With optB88-vdW//r2SCAN+rVV10, we obtain for the reaction [C7H17NO2Si]H* + Ru(EtCp)2 → [C7H17NO2Si]Ru(EtCp)* + EtCpH (Ru(EtCp)2 = bis(ethylcyclopentadienyl)ruthenium) at a full inhibitor layer of (3-aminopropyl)triethoxysilane (bound by APTES + H* → SiC7H18NO2* + C2H6O; 0.7 per nm²) on methylated amorphous SiO2 as a model for SiOCH, with 2.8 Si–CH3 nm⁻² and 1.4 OH nm⁻² (1.45 nm² supercell) (remark: not checked against measurements; one patch of a glass that a learned potential made; the slab may have a lower form) a ΔEr for forming the adsorbed products from the non-interacting reactants of 0.79 eV.
With transition-state theory on optB88-vdW//r2SCAN+rVV10, we obtain for MoO2Cl2 adsorbed on a full inhibitor layer of (dimethylamino)trimethylsilane (bound by SiMe3(NMe2) → SiC5H14N* + ½ H2; 2.2 per nm²) on bare Ru(10-10) (0.92 nm² cell, gas at 10 Pa) (remark: not checked against measurements; its electronic state is in doubt; r2SCAN+rVV10's magnetism here may be an artefact; with estimated vibrations) a log10 of the equilibrium fractional coverage by the intact molecule at 400 °C, ignoring reactions of 0.0.